Computed values

Crystal & Symmetry & System & Method & Remark & Result \\
\hline
AlNi$_{4}$V & C2/m, No. 12 & - & optB88-vdW & - & density of states within about 0.4 eV of the Fermi level 0.837 states/eV per atom \\
Al$_{3}$CoRu$_{2}$(1 0 1) surface & P4/mmm, No. 123 & 11.1 Å film & HSE06 & - & theoretical band gap 0.00 eV \\
ZnCu$_{2}$Au & Pmm2, No. 25 & - & MACE-MPA-0 (machine-learned potential) & - & volume 14.1 Å³/atom \\
AlGa$_{2}$Co$_{3}$ & P4/mmm, No. 123 & neutral O interstitial, 24-atom cell & PBEsol & - & largest shift of a host atom 0.247 Å \\
In2Al5P3As4 & R3m & Te substituting for P (next to 4 Al), 1 in 9 & LDA & doubtful: it includes the strain energy of another functional's geometry & substitution energy 1.23 eV \\
CaMnIrGe2 & I-4m2 & (100) surface, 8.0 Å film & rVV10 & - & net moment 0.61 μB/atom \\
Hf2Ni2Ga & - & (101) film, about 12 Å thick (on the ordered crystal's own axes), with Co for the outermost Ni & PBEsol & - & work function 3.68 eV \\
Sn$_{3}$HfS$_{4}$Se$_{4}$ & Cm, No. 8 & - & rVV10 & - & volume 25.4 Å³/atom \\
PdLaMg$_{2}$(1 1 0) surface & Cmcm, No. 63 & 11.9 Å film & optB88-vdW & - & theoretical band gap 0.00 eV \\
Ta$_{2}$PtS$_{2}$Se$_{4}$ & - & P incorporated on the Se sublattice (3-fold site) in a sheet, 8.33% P & PBEsol & doubtful & work function 5.33 eV \\
Ti6WO12 & R-3 & (10-11) surface, 11.3 Å film & r2SCAN & doubtful & surface energy 1.08 J/m2 \\
AlZnY$_{2}$ & Fm$\bar{3}$m, No. 225 & - & SevenNet-0 (machine-learned potential) & - & volume 23.4 Å³/atom \\
MnTi$_{4}$Se$_{8}$ & F$\bar{4}$3m, No. 216 & - & PET-OMat-S (machine-learned potential) & - & lowest optical phonon at the zone centre (negative if imaginary) 71.63 cm⁻¹ \\
InSn3 & I4/mmm & (100) surface, 7.0 Å film & HSE06 & - & theoretical band gap 0.00 eV \\
Ru$_{5}$Cu$_{3}$V & Imm2, No. 44 & - & r2SCAN & - & volume 12.9 Å³/atom \\
Sn$_{4}$InPd$_{3}$Sr$_{2}$ & P$\bar{4}$m2, No. 115 & neutral Pd vacancy (8-fold site), 30-atom cell & r²SCAN+SOC & - & density of states within about 0.4 eV of the Fermi level 0.415 states/eV per atom \\
InCuAu$_{3}$ & - & thin film exposing the (100) face, about 8 Å thick (on the ordered crystal's own axes) & vdW-DF3-opt1 & - & theoretical band gap 0.00 eV \\
Al$_{2}$Ti$_{6}$C(1 1 1) surface & Fm$\bar{3}$m, No. 225 & 9.4 Å film & SevenNet-0 (machine-learned potential) & - & surface energy 1.60 J/m2 \\
SnZnRh$_{4}$Sc$_{2}$ & R$\bar{3}$m, No. 166 & In incorporated on the Zn sublattice, 1 in 4 & rev-vdW-DF2 & doubtful: it includes the strain energy of another functional's geometry & substitution energy 0.09 eV \\
AlNiNO(1 0 0) surface & P4/nmm, No. 129 & 7.1 Å film & PBEsol & - & surface energy 0.88 J/m2 \\
PuNiC2 & Amm2 & (010) surface, 4.5 Å film & PBEsol+SOC & - & density of states within about 0.2 eV of the Fermi level 1.680 states/eV per atom; largest spin moment on one atom 4.628 μB; largest orbital moment on one atom, in size 2.530 μB \\
Nb2WMoC4 & P3m1 & - & PET-OMat-S (machine-learned potential) & without LO-TO splitting & top optical phonon 722 cm-1 \\
Sc2Cu2Zn & P4/mbm & - & MACE-MPA-0 (machine-learned potential) & - & shear modulus (Hill average) 27.22 GPa; Young's modulus (Hill average) 72.41 GPa; elastic constant C11 106.1 GPa; elastic constant C12 52.66 GPa; elastic constant C13 61.24 GPa; elastic constant C33 80.70 GPa \\
Pt$_{8}$Mg & I4/mmm, No. 139 & - & PBEsol & - & volume 15.0 Å³/atom \\